First-principles data

According to DFT (r2SCAN), a (100) slab of TiPt3 (thickness ≈ 8 Å, Ir substituted for the outermost Pt) has a D(E) averaged from about 0.2 eV below to about 0.2 eV above EF of 0.828 states/eV per atom.

According to DFT (LDA), the (100) surface of MgY2Ga2 (P4/mbm) (7.3 Å film) (remark: doubtful) has a D(E) averaged from about 0.2 eV below to about 0.2 eV above EF of 1.070 states/eV per atom.

According to DFT-PBEsol, a (11-20)-oriented surface of Zr2TiVN4 (R3m, rhombohedral) (6.2 Å thick) has a D(E) averaged from about 0.2 eV below to about 0.2 eV above EF of 0.555 states/eV per atom.

According to DFT-PBEsol, the (100) surface of RuRh3 (I4/mmm) (3.8 Å film) has a D(E) averaged from about 0.2 eV below to about 0.2 eV above EF of 1.922 states/eV per atom.

According to DFT-PBEsol, the (11-20) surface of Sr2CuSi (R3m) (8.3 Å film) has a D(E) averaged from about 0.2 eV below to about 0.2 eV above EF of 0.804 states/eV per atom.

At the DFT-PBEsol level, a (110)-oriented surface of Y4TaN5 (I4, tetragonal) (15.8 Å thick) shows a D(E) averaged from about 0.2 eV below to about 0.2 eV above EF of 0.348 states/eV per atom.

At the hybrid DFT (HSE06) level, a (001)-oriented surface of RuPd2NiGe2 (P4_2/nmc, tetragonal) (12.7 Å thick) shows a D(E) averaged from about 0.2 eV below to about 0.2 eV above EF of 0.551 states/eV per atom.

According to HSE12s, GeSiCSn (Pmm2) has a D(E) averaged from about 0.2 eV below to about 0.2 eV above EF of 0.110 states/eV per atom.

At the HSE12 level, RhSn4 (P4/nbm, tetragonal) shows a D(E) averaged from about 0.2 eV below to about 0.2 eV above EF of 0.257 states/eV per atom.

At the r²SCAN+D3(BJ) level, a (11-20)-oriented surface of Zr4AsN2S (P-6m2, hexagonal) (6.8 Å thick) shows a D(E) averaged from about 0.2 eV below to about 0.2 eV above EF of 0.482 states/eV per atom.

According to hybrid DFT (HSE06), a (10-10)-oriented surface of Pt2Te (P6_3/mmc, hexagonal) (13.5 Å thick) (remark: doubtful) has a D(E) averaged from about 0.2 eV below to about 0.2 eV above EF of 0.441 states/eV per atom.

According to hybrid DFT (HSE06), a (110)-oriented surface of Sc3CP (Cmcm, orthorhombic) (13.3 Å thick) has a D(E) averaged from about 0.2 eV below to about 0.2 eV above EF of 0.501 states/eV per atom.